Within PBEsol, a neutral sulfur-on-selenium antisite defect (site 4 of 4) in triclinic SnGe₂SSe₂ in P1, no. 1 (36-site supercell) is found to have an average outward displacement of the defect's nearest neighbors of -0.042 Å and a displacement d_max of the most displaced host atom of 0.114 Å.
Ni3AgAl4 in Im-3m was studied in r2SCAN, where its mass density equals 6.353 g/cc, its average distance from each atom to its closest neighbor equals 2.553 Å, its mean bond length at the Ni site for 8-fold coordination equals 2.553 Å and its mean bond length at the Ag site for 8-fold coordination equals 2.553 Å.
Within HSE12, the (010) face of monoclinic Rb₂Se₅ in C2/m, no. 12 (21.2 Å thick film) is found to have a calculated electronic band gap of 1.85 eV.
A boron dopant on a beryllium site in trigonal BeZn₃Te₄ in P3m1, no. 156 (1 of 4 replaced) was studied in HSEsol (remark: doubtful), where its M_tot per cell equals 0.500 μ_B and its largest single-site spin moment (m_max) equals 0.119 μ_B.
Within vdW-DF-cx, a sheet of LaPtI in P-3m1 (1 layer) is found to have an enthalpy of formation of -1.43 eV atom⁻¹.
The (100) face of tetragonal CsMgBi in P4/nmm, no. 129 (12.5 Å thick film) was studied in PBEsol, where its E_vac − E_VBM equals 3.21 eV.
Within MACE-MPA-0 (machine-learned potential), triclinic Zr₂CrWTa₄C₈ in P1̄, no. 2 is found to have a bulk elastic modulus of 315 GPa.
Within HSE06+D3(BJ), rhombohedral NiTe in R3m, no. 160 is found to have an average DOS within approximately ±0.2 eV of the Fermi level of 0.489 states/eV per atom and an average electron speed at the Fermi level of 6.696 10⁵ m/s.
Within r2SCAN, a selenium dopant on a bromine site (site 1 of 2) in rhombohedral Sc₇CoBr₁₂ in R3̄, no. 148 (x_Se = 4.17%) is found to have a calculated largest eigenvalue gap in the neighborhood of the Fermi level of 0.235 eV and a calculated energy gap between occupied and unoccupied states of 0.235 eV.
Within rMS-RPBEl, the (101) face of gamma-CuTi-type TiAg (5.4 Å thick film) (remark: doubtful) is found to have an average DOS within approximately ±0.2 eV of the Fermi level of 1.076 states/eV per atom.
Within r2SCAN-L, rhombohedral Ba₂PdAu₆Si in R3̄m, no. 166 is found to have an average DOS within approximately ±0.4 eV of the Fermi level of 0.380 states/eV per atom.
A neutral Ca vacancy in Ca3Y3AgS8 in R-3m (30-atom cell) was studied in RS-DDH, where its calculated largest eigenvalue gap in the neighborhood of the Fermi level equals 1.001 eV, its calculated energy gap between occupied and unoccupied states equals 1.001 eV, its M_tot per cell equals 2 μ_B and its largest single-site spin moment (m_max) equals 0.252 μ_B.
Within vdW-DF3-opt1, the (010) face of orthorhombic Sr₂Zn₃O₅ in Immm, no. 71 (8.4 Å thick film) is found to have an electron affinity χ of 3.23 eV.
The (112̄0) face of rhombohedral TiTa₂Ru₄Al in R3̄m, no. 166 (8.7 Å thick film) was studied in PBEsol, where its surface energy per unit area equals 2.70 J/m^2.
An arsenic dopant on a phosphorus site (5-fold site) in orthorhombic MoP₂ in Cmc2₁, no. 36 (x_As = 6.25%) was studied in PBEsol, where its average DOS within approximately ±0.4 eV of the Fermi level equals 0.181 states/eV per atom.
Within r2SCAN, a phosphorus dopant on a nitrogen site (site 2 of 2) in trigonal Zr₈Al₄CN₃ in P3̄m1, no. 164 (1 of 9 replaced) is found to have a substitution energy of 2.07 eV.
A neutral selenium vacancy (site 4 of 5) in monoclinic Hg₆SSe₅ in Cm, no. 8 (24-site supercell) was studied in PBEsol, where its average outward displacement of the defect's nearest neighbors equals -0.381 Å and its displacement d_max of the most displaced host atom equals 2.945 Å.
Within HSE06, an indium dopant on a niobium site in C15 NbCr₂ in Fd3̄m, no. 227 (1 of 8 replaced) is found to have a substitution energy of 0.26 eV.
Within optPBE-vdW, rhombohedral In₄AlAs₃Sb₂ in R3m, no. 160 (remark: doubtful: it includes the strain energy of another functional's geometry) is found to have an enthalpy of formation of -0.16 eV atom⁻¹.
A neutral copper self-interstitial in cubic TiCu₃S₄ in P4̄3m, no. 215 (32-atom host supercell, chemical potentials taken from the elemental phases) was studied in PBEsol, where its defect formation energy equals -0.55 eV.
A neutral cobalt vacancy in trigonal HfCo₂P₂ in P3̄m1, no. 164 (30-site supercell) was studied in PBEsol+DMFT, where its maximum PM-phase persistent d-shell moment equals 0.184 μ_B and its max. instantaneous d moment equals 1.396 μ_B.
Within r2SCAN+rVV10, a vanadium dopant on an antimony site in rhombohedral SnSb₂Te₄ in R3̄m, no. 166 (1 of 8 replaced) (remark: doubtful) is found to have a M_tot per cell of 2 μ_B.
Within PET-OMat-S (machine-learned potential), a gallium dopant on a zinc site (site 1 of 3) in tetragonal RhPd₄Zn₅ in P4/mmm, no. 123 (1 of 20 replaced) is found to have a substitution energy of -0.06 eV.
Within r2SCAN-L, the (110) face of monoclinic Ti₇Mn₂ in C2/m, no. 12 (11.5 Å thick film) is found to have an average DOS within approximately ±0.2 eV of the Fermi level of 1.069 states/eV per atom.
monoclinic LaAg₆Al₆ in C2/m, no. 12 was studied in r2SCAN-L, where its average DOS within approximately ±0.4 eV of the Fermi level equals 0.326 states/eV per atom.
Within HSE06, a neutral manganese-on-nickel antisite defect in double perovskite Bi₂MnNiO₆ in P2₁/c, no. 14 (40-atom host supercell, chemical potentials taken from the elemental phases) (remark: doubtful: it includes the strain energy of another functional's geometry) is found to have a defect formation energy of -0.82 eV.
tetragonal TaVCr₂W₂Mo₂ in P4̄m2, no. 115 was studied in PBEsol, where its V/N equals 14.4 A^3/atom.
The (112̄0) face of rhombohedral Hf₂ZrTiN₄ in R3̄m, no. 166 (4.7 Å thick film) was studied in PBEsol, where its surface energy per unit area equals 3.04 J/m^2.
The (100) surface of CdTe in Pnma (14.1 Å film) was studied in PBEsol, where its surface energy per unit area equals 0.12 J/m^2.
tetragonal V₄MnAl in P4/mmm, no. 123 was studied in MS-B86bl, where its average DOS within approximately ±0.2 eV of the Fermi level equals 1.114 states/eV per atom.
monoclinic Cs₂PbZn₂S₄ in C2/m, no. 12 was studied in r2SCAN, where its calculated largest eigenvalue gap in the neighborhood of the Fermi level equals 1.899 eV and its calculated energy gap between occupied and unoccupied states equals 1.899 eV.
trigonal Mg₂Ge in P31m, no. 157 was studied in PBEsol, where its average DOS within approximately ±0.4 eV of the Fermi level equals 0.240 states/eV per atom.